Simulation summary

r2SCAN meta-GGA predicts that the (103) facet of Tc2V3 (space group I4/mmm) has a work function of 4.30 eV. HSE06 hybrid DFT gives MgCdS2 (space group P4/mmm) a calculated minimum direct band gap of 2.53 eV and a bandgap calculated with spin–orbit coupling (SOC) of 1.22 eV. r2SCAN meta-GGA predicts that Ru4YBaAs4 (space group P4/mmm) has a calculated bandgap energy of 0.00 eV. HSE06 hybrid DFT gives Hf2ULi6N6 (space group P-31m) a calculated bandgap energy of 0.97 eV. r2SCAN+rVV10 predicts that the (100) facet of ordered GeTe0.25Se0.75 (space group Pmn21) (remark: the crystal distorts in a learned potential) has an electron affinity (semilocal DFT) of 3.88 eV and a semilocal ionisation potential IP = E_vac − EV of 4.56 eV. r2SCAN meta-GGA gives Ni7Zn3 (space group Cmmm) an average volume per atom of 11.1 Å³ per atom. r2SCAN+rVV10 gives the (10-14) facet of NASICON NaMo2P3O12 a γ_surf of 1.07 J/m2. HSE06 hybrid DFT gives Cu4Si5O12 (space group I-4) a calculated minimum direct band gap of 4.01 eV, a density of 1.95 g cm⁻³ and a decomposition energy ΔEd (compound minus competing phases) of 51 meV per atom.